First-principles data

formula; symmetry; system; functional; remark; surface energy [J/m2]
Fe3Pd5; P4/mmm; (110) surface, 7.6 Å film; HSEsol; doubtful: it includes the strain energy of another functional's geometry; 1.8
magnesium telluride; P4₂/mnm; (100) slab, d_slab = 15.5 Å; PET-OMat-S+D3(BJ) (machine-learned potential); -; 0.3
lithium chloride; P4₂/mnm; (101) slab, d_slab = 10.1 Å; HSE06; -; 0.2
In₂Te; Cmcm; (100) slab, d_slab = 6.5 Å; HSE06; doubtful: it includes the strain energy of another functional's geometry; 0.2
CaPd₂PAs; I4mm; (100) slab, d_slab = 6.3 Å; HSE06; doubtful: it includes the strain energy of another functional's geometry; 0.9
LaSeO₃F; P2₁/m; (010) slab, d_slab = 7.4 Å; HSE06; doubtful: the cells may differ in a second way, such as a distortion that only some of them made, so their differences needn't come from the stated change; 0.3
NiAs-type IrSn; P63/mmc; (100) surface, 10.0 Å film; PET-OMAD-S (machine-learned potential); -; 1.6
KNa₂VO₄; I4̄2m; (100) slab, d_slab = 14.3 Å; vdW-DF-cx; doubtful: it includes the strain energy of another functional's geometry; 0.6
HfFe6Sn6; P6/mmm; (10-11) surface, 4.1 Å film; mBEEF; "not the ground state; doubtful: it includes the strain energy of another functional's geometry"; 1.0
In₃NP₂; Cmc2₁; (110) slab, d_slab = 3.8 Å; N12; doubtful: it includes the strain energy of another functional's geometry; 0.4
Ag₂Cu₇; P3̄1m; (112̄0) slab, d_slab = 9.1 Å; r2SCAN+D3(BJ)-ATM; doubtful: it includes the strain energy of another functional's geometry; 1.6
FeCuAl; P4/nmm; (100) slab, d_slab = 4.4 Å; HSE06; doubtful: it includes the strain energy of another functional's geometry; 1.8
TaPd₂Cu; P4/mmm; (110) slab, d_slab = 6.0 Å; r2SCAN+SOC; -; 2.0
SrTeO4; C2/c; (001) surface, 8.2 Å film; N12; -; 0.8
Y2IrSi2; C2/m; (010) surface, 8.3 Å film; HSE06; doubtful: it includes the strain energy of another functional's geometry; 1.8
NbCoP; Pnma; (010) slab, d_slab = 3.6 Å; r²SCAN; -; 2.5
KCuH₂; C2/m; (110) slab, d_slab = 8.3 Å; HSE06; doubtful: it includes the strain energy of another functional's geometry; 0.3
ZnInPS; R3m; (112̄0) slab, d_slab = 16.0 Å; PET-MAD-S 1.6 (machine-learned potential); -; 0.5
SrV2O6; C2/m; (110) surface, 13.4 Å film; WC; doubtful: it includes the strain energy of another functional's geometry; 0.5
Sr₄Ag; I4/m; (001) slab, d_slab = 8.1 Å; r2SCAN+D3(BJ)-ATM+SOC; doubtful: it includes the strain energy of another functional's geometry; 0.5
Nb₂Mo₃; P4/mmm; (110) slab, d_slab = 6.7 Å; PBEsol; -; 3.0
LaPtGe₃; P2/m; (100) slab, d_slab = 17.0 Å; PBEsol; -; 1.2
AuBiTe; P2₁3; (001) slab, d_slab = 3.4 Å; PBEsol; -; 0.3
Ni2AuIn4; R-3m; (10-11) surface, 10.7 Å film; LDA; doubtful: it includes the strain energy of another functional's geometry; 1.1